Calculated properties

C6H8BKN4 (Cmc21), positive charge carriers (holes) by HSE06+SOC (remark: The holes are so heavy that they may hop rather than move in bands, which the calculation assumes) => S (600 K, doping 1e+18 cm⁻³) 840 μV/K, S (600 K, doping 1e+19 cm⁻³) 641 μV/K, S (600 K, doping 1e+20 cm⁻³) 443 μV/K, S (600 K, doping 1e+21 cm⁻³) 246 μV/K
CaLaCuSe2S (Cmcm), holes by HSE06+SOC => S (600 K, doping 1e+18 cm⁻³) 634 μV/K, S (600 K, doping 1e+19 cm⁻³) 438 μV/K, S (600 K, doping 1e+20 cm⁻³) 256 μV/K, S (600 K, doping 1e+21 cm⁻³) 125 μV/K
Cs3VO(CO3)(O2)2 (Cm), electrons in the conduction band by r²SCAN+SOC (remark: The electrons are so heavy that they may hop rather than move in bands, which the calculation assumes) => S (600 K, doping 1e+18 cm⁻³) -746 μV/K, S (600 K, doping 1e+19 cm⁻³) -548 μV/K, S (600 K, doping 1e+20 cm⁻³) -349 μV/K, S (600 K, doping 1e+21 cm⁻³) -146 μV/K
La2O2(O2) (C2/m), electrons in the conduction band by r²SCAN+SOC => S (600 K, doping 1e+18 cm⁻³) -730 μV/K, S (600 K, doping 1e+19 cm⁻³) -532 μV/K, S (600 K, doping 1e+20 cm⁻³) -336 μV/K, S (600 K, doping 1e+21 cm⁻³) -156 μV/K
NaP15 (P-1), electrons in the conduction band by HSE06+SOC => S (600 K, doping 1e+18 cm⁻³) -644 μV/K, S (600 K, doping 1e+19 cm⁻³) -446 μV/K, S (600 K, doping 1e+20 cm⁻³) -252 μV/K, S (600 K, doping 1e+21 cm⁻³) -97 μV/K
CdSb2 (I4122), holes by HSE06+SOC => S (600 K, doping 1e+18 cm⁻³) 227 μV/K, S (600 K, doping 1e+19 cm⁻³) 432 μV/K, S (600 K, doping 1e+20 cm⁻³) 266 μV/K, S (600 K, doping 1e+21 cm⁻³) 111 μV/K
RbCd(CO3)F (P-6c2), electrons in the conduction band by HSE06+SOC => S (600 K, doping 1e+18 cm⁻³) -507 μV/K, S (600 K, doping 1e+19 cm⁻³) -311 μV/K, S (600 K, doping 1e+20 cm⁻³) -134 μV/K
rhombohedral lanthanum aluminate (R-3c), positive charge carriers (holes) by HSE06+SOC => S (600 K, doping 1e+18 cm⁻³) 830 μV/K, S (600 K, doping 1e+19 cm⁻³) 632 μV/K, S (600 K, doping 1e+20 cm⁻³) 435 μV/K, S (600 K, doping 1e+21 cm⁻³) 243 μV/K
y-yttrium disilicate, positive charge carriers (holes) by r²SCAN+SOC (remark: The holes are so heavy that they may hop rather than move in bands, which the calculation assumes) => S (600 K, doping 1e+18 cm⁻³) 787 μV/K, S (600 K, doping 1e+19 cm⁻³) 589 μV/K, S (600 K, doping 1e+20 cm⁻³) 391 μV/K, S (600 K, doping 1e+21 cm⁻³) 193 μV/K
CdZnTeSe (I212121), electrons in the conduction band by HSE06+SOC => S (600 K, doping 1e+18 cm⁻³) -315 μV/K, S (600 K, doping 1e+19 cm⁻³) -140 μV/K, S (600 K, doping 1e+20 cm⁻³) -44 μV/K
Si2Te3S (Cm), positive charge carriers (holes) by HSE06+SOC => S (600 K, doping 1e+18 cm⁻³) 705 μV/K, S (600 K, doping 1e+19 cm⁻³) 507 μV/K, S (600 K, doping 1e+20 cm⁻³) 310 μV/K, S (600 K, doping 1e+21 cm⁻³) 124 μV/K
Hg2OCl (C2/c), electrons in the conduction band by HSE06+SOC => S (600 K, doping 1e+18 cm⁻³) -687 μV/K, S (600 K, doping 1e+19 cm⁻³) -488 μV/K, S (600 K, doping 1e+20 cm⁻³) -291 μV/K, S (600 K, doping 1e+21 cm⁻³) -102 μV/K